Compound & Space group & Case & Theory & Remark & Result & expt. \\
\hline
monoclinic tantalum niobium nitride (TaNb$_3$N$_4$) & C2/m & - & PET-OMat-S (machine-learned potential) & - & B$_0$ 287 GPa & - \\
zinc-blende CdS & F-43m & at 3 GPa & PW91 & - & computed band gap 1.13 eV & CdS (sphalerite, F-43m) at ambient pressure: band gap = 2.42 eV (298 K) \\
hexagonal calcium iron nitride (Ca$_3$FeN$_3$) & P6$_3$/m & biaxially strained by +0.5% in the (0001) plane & GGA-PBEsol & - & net magnetic moment μ 0.00 μB/atom & - \\
MoReS4 & P-6m2 & - & LDA & - & density of states within about 0.2 eV of the Fermi energy 0.603 states/eV per atom & - \\
MgCo6Ge6 & P6/mmm & +1% biaxial strain in the (10-10) plane, other dimensions held & GGA-PBEsol & - & computed band gap 0.00 eV & - \\
monoclinic cobalt palladium nickel germanide (Co$_2$PdNiGe$_4$) & Pm & biaxially strained by +0.75% in the (001) plane & PET-MAD-S 1.6 (machine-learned potential) & - & mean atomic volume 13.9 Å^3/atom & - \\
Sr2RuSnO6 & P4/mmm & at 5 GPa & GGA-PBEsol & doubtful & mean atomic volume 12.3 Å^3/atom & - \\
monoclinic zirconium titanium tin sulfide (ZrTiSn$_2$S$_8$) & C2/m & biaxially strained by -2.4% in the (001) plane & PET-OMAD-S (machine-learned potential) & - & total energy per atom referenced to zero strain 8.193 meV per atom; direction-averaged in-plane stress σ$_{ip}$ (positive for tension) -2.646 GPa & - \\
rhombohedral In$_4$GaP$_3$As$_2$ & R3m & - & PET-MAD-S 1.6 (machine-learned potential) & - & θ$_D$^el 276.4 K & - \\
trigonal InGaNSb & P3m1 & - & GGA-PBEsol & doubtful & Fermi-surface average of v$_F$ 4.415 10⁵ m/s & - \\
rhombohedral SnSi$_7$C$_8$ & R3m & uniaxial strain ε = -1% along [0001] & GGA-PBE & - & average lateral strain 0.109 % & - \\
Mn6GaSn & P-6m2 & - & PET-OMat-S (machine-learned potential) & not the ground state & B$_0$ 80 GPa & - \\